Computed values

* CaHfFe$_4$ in P$\bar{6}$m2, FM spin arrangement: DFT-PBE density of states within about 0.4 eV of the Fermi level 0.949 states/eV per atom, largest spin moment on one atom 2.086 μB